DFT results

According to ωB97X-D3(BJ), the precursor complex in the gas-phase ligand metathesis of NbHF4 with BH3 giving NbH2F3 and BH2F (spin-zero state) has a scissile Nb–F bond distance of 1.85 Å, a Mayer bond order of the reaction's scissile Nb–F bond of 1.01, a scissile B–H bond distance of 1.28 Å, a Mayer bond order of the reaction's scissile B–H bond of 0.57, a separation of the niobium and hydrogen atoms between which the reaction forms a bond of 1.96 Å and a Mayer bond order (MBO) of the Nb–H bond created during the reaction of 0.37.
According to HSE06 hybrid DFT, Li_i in yttrium aluminum garnet (Y3Al5O12) (remark: a lower state may be missing; a further charge may be stable; this method missed its lab check) has an upper limit of the stable charge-state range of 1 e and a minimum stable charge q_min of 0.00 e.
At the ωB97X-D3(BJ) level, the product complex of the gas-phase ligand exchange Pt(CH3)Cl(CO)2 + Al(CH3)3 → Pt(CH3)2(CO)2 + Al(CH3)2Cl (singlet) shows a separation of the aluminum and chlorine atoms between which the reaction forms a bond of 2.17 Å and a Mayer bond order (MBO) of the Al–Cl bond created during the reaction of 0.99.
At the r2SCAN meta-GGA level, (10-10) cleavage of yttrium (space group P6_3/mmc) (interlayer spacing 2.13 Å at the cleavage plane) (remark: a lower, probably false magnetic state was set aside) shows a rigid decohesion energy at an opening of 0.15 Å of 0.026 J m⁻², a rigid decohesion energy at an opening of 0.3 Å of 0.095 J m⁻², a rigid decohesion energy at an opening of 0.45 Å of 0.190 J m⁻², a rigid decohesion energy at an opening of 0.6 Å of 0.301 J m⁻², a rigid decohesion energy at an opening of 0.8 Å of 0.467 J m⁻² and a rigid decohesion energy at an opening of 1.05 Å of 0.691 J m⁻².
According to LAK on r2SCAN geometries, an O atom (bonded to 1 In and 2 Ga; 3.85 Å from the defect) at an O vacancy (charge 0; the missing O was bonded to 3 Ga; nearest metals Ga at 1.5 Å, In at 2.2 Å, Ga at 2.8 Å, Ga at 2.9 Å and Ga at 3.4 Å) in non-crystalline In-Ga oxide of metal composition In:Ga = 1:2 (remark: such values missed their lab check; a learned potential made the glass) has a ¹⁷O quadrupolar coupling constant C_Q of 5.15 MHz.
At the r2SCAN meta-GGA level, Si on Hf's site next to interstitial Li in monoclinic HfO2 (space group P21/c) (charge -1, atom: Si with 3 O at 1.71 to 1.77 Å and 1 Li at 2.21 Å, part of the defect) shows a ground-state Bader charge of Si of 1.80 e.
According to r2SCAN ΔSCF, Ge_Y-Zr_Y in C-type yttrium sesquioxide (charge 0, on the Y site with 6 O at 2.28 Å and the Y site with 6 O at 2.25 to 2.33 Å, atom: O with 1 Zr at 2.10 Å and 2 Y at 2.20 to 2.21 Å, 2.1 Å from the defect) (remark: such values missed their lab check) has an O 1s core-level shift (CLS) referenced to the ideal bulk crystal of -0.36 eV, an initial-state term of ΔE_B(O 1s) (defective minus perfect crystal) of -0.18 eV and a ΔE_B(O 1s) due to final-state effects (vs. the pristine host) of -0.18 eV.
At the HSE06 on r2SCAN geometries level, an O atom (bonded to 2 In and 1 Ga; 3.32 Å from the defect) at an O vacancy holding one H (charge -1; as H on metal; the missing O was bonded to 2 In and 1 Ga; nearest metals Ga at 1.9 Å, In at 2.2 Å, In at 2.3 Å, In at 3.0 Å and In at 3.6 Å) in non-crystalline In-Ga oxide of metal composition In:Ga = 2:1 (remark: such values missed their lab check; a learned potential made the glass; it may ionize in a larger cell; metals trap two of the electrons, and in HSE06 such forms are almost never as stable as charge +1; includes a lasting rearrangement of the glass) shows a ¹⁷O quadrupolar coupling constant C_Q of 4.60 MHz.